Computed values

[hybrid DFT (HSE06)] cubic BaF2 (No. 225), S on the F site (SF) (remark: further charges may be stable): (0/−) charge transition level above the VBM = 4.67 eV, (0/−) charge transition level below the CBM = 4.09 eV
[r2SCAN with HSE06 band edges] CaCuP (No. 194), C on the P site (CP), in the growth that favours it most (remark: further charges may be stable): defect formation energy at mid-gap = 1.65 eV
[r2SCAN+rVV10] ordered AgIn0.5Ga0.5Te2 (001) (No. 121), terminated by half a plane of Ag, with 2 Te beneath: specific surface energy = 0.35 J/m2
[hybrid DFT (HSE06)] B-Ta2O5 (No. 15), Ti in an interstitial position (Ti_i) (remark: further charges may be stable): (4+/3+) charge transition level above the VBM = 3.29 eV, (4+/3+) charge transition level below the CBM = 1.41 eV, (3+/2+) charge transition level above the VBM = 3.86 eV, (3+/2+) charge transition level below the CBM = 0.84 eV, (2+/+) charge transition level above the VBM = 4.14 eV, (2+/+) charge transition level below the CBM = 0.57 eV
[DFT (r2SCAN)] M'-type YTaO4, self-trapped hole polaron: trapping energy E_trap = 0.50 eV, height of the level above the top of the valence band = 1.87 eV, lattice deformation energy = 1.37 eV
[DFT (r2SCAN)] V2AlC MAX phase (No. 194), dilute Co impurity (remark: it replaces Al; with a chemical potential of -0.67 eV for the replaced atom): E_sol relative to the pure solute element = 0.50 eV
[DFT (r2SCAN)] Bi2Te2O7 (C2/m), (001) surface, ending in half a plane of O over Te, from the bulk band edges: E_vac − E_CBM = 2.37 eV
[DFT (r2SCAN)] SrSn(PO4)2 (100) (No. 15), terminated by half a plane of Sr, with O beneath: Sr surface-atom displacement along the outward normal, referenced to the slab center = -0.38 Å
[DFT (r2SCAN)] Ca6Zn2O (010) (No. 14), Ca-terminated, with Ca and Zn beneath: Ca surface-atom displacement along the outward normal, referenced to the slab center = -0.30 Å
[r2SCAN with HSE06 band edges] CdBe2Se3 (No. 43), interstitial Cd (Cd_i): E_ZPL (hole capture, initial charge +1) = 1.73 eV, lattice relaxation energy for hole capture by the +1 charge state = 0.37 eV, emission maximum assuming radiative hole capture by a center of charge +1 = 1.36 eV, full width at half maximum of the emission band at room temperature for hole capture at charge +1 = 0.36 eV
[DFT (r2SCAN)] SrHfPt (103) (No. 129), Sr-terminated, with HfPt beneath: Sr surface-atom displacement along the outward normal, referenced to the slab center = -0.12 Å
[r2SCAN+rVV10 with HSE06 band edges] ordered Cd0.5Zn0.5Te (No. 122), Li on the Cd site (LiCd), in the growth that favours it most: defect formation energy at mid-gap = -0.02 eV
[r2SCAN+rVV10 with HSE06 band edges] perovskite BaZrS3 (No. 62), interstitial Zr (Zr_i) (remark: further charges may be stable): number of unpaired electrons per defect of charge +4 = 0.00, number of unpaired electrons per defect of charge +3 = 1
[DFT (r2SCAN)] SnIrS (P21/c), (100) surface, ending in S over Ir: energy of the lowest unoccupied surface state below the CBM = 0.16 eV, direction-averaged surface stress (tensile positive) = 1.0 N/m
[r2SCAN with HSE06 band edges] Sr6CaZr(BO3)6 (No. 148), O monovacancy (VO), site 18f at 0.01 0.26 0.19: number of unpaired electrons per defect of charge +2 = 0.00, number of unpaired electrons per defect of charge 0 = 0.00, number of unpaired electrons per defect of charge -1 = 1
[DFT (r2SCAN)] ZnVO3 (P-1): μ_0M_s = 0.22 T
[r2SCAN with HSE06 band edges] ordered Cd0.2Zn0.8S (No. 156), H in an interstitial position (H_i), in the growth that favours it most: defect formation energy ΔHD,q (q = +1, EF = EV) = 0.62 eV, defect formation energy ΔHD,q (q = -1, EF = EV) = 3.77 eV
[DFT (r2SCAN)] BiTiTaO6 (P-31c), (10-10) surface, ending in Ti (out of TiTa) over half a plane of O, half a plane of O, Ta (out of TiTa) and Bi2O4: direction-averaged surface stress (tensile positive) = -0.8 N/m
[hybrid DFT (HSE06)] theta-Al2O3, Si–H defect pair (Si_Al–H_i): Eb (positive = bound) for Si_Al^{+} + H_i^{+} ⇌ (Si_Al–H_i)^{2+} = -0.44 eV, Eb (positive = bound) for Si_Al^{+} + H_i^{-} ⇌ (Si_Al–H_i)^{0} = 1.04 eV
[DFT (r2SCAN)] BiNi2SnO6 (10-11) (No. 146), terminated by half a plane of Bi, with O beneath: surface energy γ̄ (mean of top and bottom surfaces) = 1.17 J/m2, mean surface stress (fxx + fyy)/2 (tension positive) = 1.2 N/m
[r2SCAN with HSE06 band edges] Rb2SbB3O8 (No. 14), Rb monovacancy (VRb), site 4e at 0.25 0.1 0.02, in the growth that favours it most (remark: further charges may be stable): defect formation energy ΔHD,q (q = 0, EF = EV) = 1.56 eV, defect formation energy ΔHD,q (q = -1, EF = EV) = 3.27 eV
[r2SCAN+rVV10] K3GaTe3 (011) (No. 14), Te-terminated, with K and Ga beneath, from the bulk band edges: E_vac − E_CBM = 3.03 eV
[DFT (r2SCAN)] BaB2S4 (010) (No. 9), S-terminated, with Ba beneath: S surface-atom displacement along the outward normal, referenced to the slab center = -0.11 Å
[r2SCAN with HSE06 band edges] SrGa2Ge2O8 (No. 14), Sr monovacancy (VSr) (remark: further charges may be stable): (−/2−) charge transition level above the VBM = 2.29 eV, (−/2−) charge transition level below the CBM = 2.85 eV